Formula  Symmetry  System  Method  Remark  Result  measured
Mo3HfSe2Te6  P3m1  -  rVV10  -  density of states N(E) averaged over approximately EF ± 0.4 eV 0.294 states/eV per atom; shear modulus (VRH average) 19.18 GPa; E_Hill 49.31 GPa; elastic constant C11 92.25 GPa; elastic constant C12 37.44 GPa; elastic constant C13 15.35 GPa  -
Zr2Pt2Se7Te  P3m1  +1% uniaxial strain along [1-100]  rVV10  -  density of states N(E) averaged over approximately EF ± 0.4 eV 0.306 states/eV per atom; strain energy 0.750 meV per atom; uniaxial stress (tension positive) 0.968 GPa  -
Pt2InF8  C2/m  +2% biaxial strain in the (010) plane  PBEsol  -  density of states N(E) averaged over approximately EF ± 0.4 eV 0.253 states/eV per atom  -
Mo  Im-3m  -  PBEsol  -  density of states N(E) averaged over approximately EF ± 0.4 eV 0.645 states/eV per atom; shear modulus (VRH average) 126.3 GPa; E_Hill 329.4 GPa; elastic constant C11 494.5 GPa; elastic constant C12 173.3 GPa; elastic constant C44 107.4 GPa  shear modulus 122 GPa (bcc), Young's modulus 317 GPa (bcc, 294 K), C11 463.7 GPa (bcc, 298 K), C12 172 GPa (single crystal, 293 K), C44 109 GPa (bcc, single crystal)
Mn6Ta3ZrHf2  Cmmm  -  r²SCAN  -  density of states N(E) averaged over approximately EF ± 0.4 eV 0.730 states/eV per atom; spin polarization near the Fermi level -51.60 %; highest Gamma-point phonon wavenumber of the calculated cell 279.6 1/cm; maximum local spin moment 0.571 Bohr magnetons; ΔH_mix relative to HfTaMn2 (P4/mmm) and ZrTaMn2 (P4/mmm) 0.465 meV per atom  -
MoV  P4/nmm  2 + 2 superlattice  r²SCAN  -  density of states N(E) averaged over approximately EF ± 0.4 eV 0.827 states/eV per atom; isotropically averaged Drude plasma energy 7.265 eV; basal-plane Drude plasma energy ħω_p 7.354 eV; intraband plasma energy for polarisation parallel to the c axis 7.084 eV; product of resistivity and electron mean free path, averaged over directions 6.448 10⁻¹⁶ Ω m²; resistivity–mean free path product in the basal plane 6.211 10⁻¹⁶ Ω m²  -
Al5Ti  R-3c  -  r²SCAN  -  density of states N(E) averaged over approximately EF ± 0.4 eV 0.571 states/eV per atom  -
Ga4B3Sb7  R3m  -  PBEsol  -  density of states N(E) averaged over approximately EF ± 0.4 eV 0.090 states/eV per atom; shear modulus (VRH average) 40.66 GPa; E_Hill 101.2 GPa; elastic constant C11 117.5 GPa; elastic constant C12 38.02 GPa; elastic constant C13 33.22 GPa  -
RhAuNi2Ge2  P4mm  -  LDA  -  density of states N(E) averaged over approximately EF ± 0.4 eV 0.267 states/eV per atom  -
Ca3InO  Pm-3m  -  LDA  -  density of states N(E) averaged over approximately EF ± 0.4 eV 0.563 states/eV per atom  -
Ga3Cu6Sr2Ba  C2/m  -  r²SCAN  doubtful  density of states N(E) averaged over approximately EF ± 0.4 eV 0.515 states/eV per atom  -
Ga2AgCuPt4  Cmmm  -  HSE06  -  density of states N(E) averaged over approximately EF ± 0.4 eV 0.189 states/eV per atom; shear modulus (VRH average) 50.22 GPa; E_Hill 138.8 GPa; highest Gamma-point phonon wavenumber of the calculated cell 218.3 1/cm; VRH Poisson's ratio 0.382; speed of sound (longitudinal, polycrystalline) 4.132 km/s  -
InPt  R-3m  -  MS-B86bl  -  density of states N(E) averaged over approximately EF ± 0.4 eV 0.359 states/eV per atom  -
ordered Ta0.5Nb1.5Ru3  Amm2  -  r²SCAN  -  density of states N(E) averaged over approximately EF ± 0.4 eV 0.634 states/eV per atom; highest Gamma-point phonon wavenumber of the calculated cell 260.9 1/cm; ΔH_mix relative to Ta2Ru3 (I4/mmm) and Nb2Ru3 (I4/mmm) 0.013 meV per atom  -
Hf3TeSe  Cmcm  -  rVV10  -  density of states N(E) averaged over approximately EF ± 0.4 eV 0.513 states/eV per atom; shear modulus (VRH average) 30.44 GPa; E_Hill 76.07 GPa; highest Gamma-point phonon wavenumber of the calculated cell 187.5 1/cm; ΔH_mix relative to Hf3Te2 (I4/mmm) and Hf3Se2 (I4/mmm) 7.417 meV per atom; VRH Poisson's ratio 0.249  -
AlWSrBaO6  F-43m  -  LDA  -  density of states N(E) averaged over approximately EF ± 0.4 eV 0.402 states/eV per atom; highest Gamma-point phonon wavenumber of the calculated cell 836.1 1/cm; ΔH_mix relative to Ba2WAlO6 (Fm-3m) and Sr2WAlO6 (Fm-3m) 8.598 meV per atom  -
rock-salt HfN  -  -  TM  -  density of states N(E) averaged over approximately EF ± 0.4 eV 0.295 states/eV per atom  -
AuTa  P4/mmm  3 + 3 superlattice  SCAN  -  density of states N(E) averaged over approximately EF ± 0.4 eV 0.533 states/eV per atom  -
Rh9CrTa2  P-3m1  -  LDA  -  density of states N(E) averaged over approximately EF ± 0.4 eV 0.850 states/eV per atom; spin polarization near the Fermi level 25.27 %; maximum local spin moment 1.471 Bohr magnetons  -
ZnFeY2C  P4/mmm  -  LDA  -  density of states N(E) averaged over approximately EF ± 0.4 eV 0.494 states/eV per atom  -
AuPd2NbMg2  I4/mmm  -  r²SCAN  -  density of states N(E) averaged over approximately EF ± 0.4 eV 0.461 states/eV per atom; highest Gamma-point phonon wavenumber of the calculated cell 334.9 1/cm; ΔH_mix relative to Mg2NbPd3 (P4/mmm) and Mg2NbAu3 (P4/mmm) 2.400 meV per atom  -
Zr3NbPd4Ga4  Cm  -  PBEsol  -  density of states N(E) averaged over approximately EF ± 0.4 eV 0.681 states/eV per atom; shear modulus (VRH average) 44.22 GPa; E_Hill 121.0 GPa; highest Gamma-point phonon wavenumber of the calculated cell 237.8 1/cm; ΔH_mix relative to NbPdGa (I4mm) and ZrPdGa (I4mm) 10.29 meV per atom; VRH Poisson's ratio 0.368  -
Rh2Co4AlGa5  I4/mmm  -  HSE06  -  density of states N(E) averaged over approximately EF ± 0.4 eV 0.292 states/eV per atom; spin polarization near the Fermi level -30.21 %; maximum local spin moment 1.373 Bohr magnetons  -
Ga4Ti2Lu  I4/mmm  -  r²SCAN  -  density of states N(E) averaged over approximately EF ± 0.4 eV 0.712 states/eV per atom  -